Calculated properties

We ran DFT (r2SCAN) on Mg$_{2}$Cd$_{4}$S$_{3}$Se$_{3}$ in P2/m, monoclinic and found that its unit-cell parameter a is 6.745 Å, its unit-cell parameter b is 3.892 Å, its length of lattice vector c is 9.537 Å, its ρ is 5.513 g/cm3, its avg. NN distance r$_{NN}$ is 2.733 Å and its conventional unit cell angle β is 90.08 °.
We ran DFT (r2SCAN) on ZnInAlSeS$_{3}$ in P1, triclinic and found that its V/N is 24 Å^3/atom.
When bismuth selenobromide in P6$_{3}$mc, hexagonal (biaxially strained by +0.75% in the (0001) plane) is calculated with HSE06+D3, the strain perpendicular to the (0001) plane is -0.631 %.
We ran PET-MAD-S 1.6 (machine-learned potential) on chalcopyrite ZnSnN2 in I-42d (+2% uniaxial strain along [001], other dimensions held) and found that its E$_{strain}$ is 3.431 meV/atom and its uniaxial stress (+ tensile, − compressive) is 4.075 GPa.
When LaPt$_{3}$P in P4mm, tetragonal is calculated with PET-MAD-S 1.6 (machine-learned potential), the bulk modulus is 144 GPa.
When SrPb$_{5}$Te$_{6}$ in C2/m, monoclinic (at a pressure of 4.5 GPa) is calculated with r²SCAN+rVV10, the V/N is 32 Å^3/atom.
We ran LDA+U on titania in Pna2$_{1}$, orthorhombic (-1% strain applied along the [010] axis) and found that its theoretical E$_{g}$^dir is 3.663 eV. Experimentally, unstrained TiO2 (anatase, I41/amd) has a smallest direct gap of 3.5 eV.
We ran DFT (r2SCAN) on Ge$_{3}$C in R$\bar{3}$m, rhombohedral and found that its bulk modulus is 98 GPa.
We ran DFT (r2SCAN) on LaScInN3 in P2/m and found that its enthalpy of formation is -1.0 eV/atom.
We ran PET-OMAD-S (machine-learned potential) on InAl4Sb5 in I-4m2 (-1.6% biaxial strain in the (001) plane) and found that its V/N is 30 Å^3/atom.
When Sc6Ni2RuIr3 in C2/m is calculated with hybrid DFT (HSE06), the DOS near E$_{F}$ (about ±0.4 eV) is 0.321 states/eV per atom and the excess enthalpy over a mechanical mixture of P4/mmm Sc$_{2}$RuIr and P4/mmm Sc$_{2}$NiIr is -18.23 meV/atom.
When ordered Mg$_{0.4}$Cd$_{0.6}$S$_{0.8}$Se$_{0.2}$ in Imm2, orthorhombic is calculated with DFT (r2SCAN), the min. optical phonon freq. at Γ (imag. as negative) is 41.18 cm⁻¹, the one-third of the trace of the high-frequency dielectric tensor is 4.833 and the mean long-wavelength refractive index is 2.199.
We ran hybrid DFT (HSE06) on cadmium cyanamide in I$\bar{4}$2d, tetragonal (biaxially strained by +0.75% in the (100) plane) and found that its min. optical phonon freq. at Γ (imag. as negative) is 33.85 cm⁻¹.
When In$_{2}$Al$_{2}$N$_{3}$As in Pmm2, orthorhombic (lattice fixed to that of Ga$_{2}$Al$_{2}$N$_{3}$As) is calculated with DFT (PBEsol), the theoretical band gap E$_{g}$ is 0.0 eV.
When Cs$_{2}$AgCl in P4/mmm, tetragonal is calculated with DFT (PBEsol), the Debye characteristic temperature from elastic data is 137.3 K.
When GaGe$_{5}$ in P$\bar{6}$m2, hexagonal is calculated with DFT (PBEsol), the ρλ along the c-axis is 6.164 10⁻¹⁶ Ω m².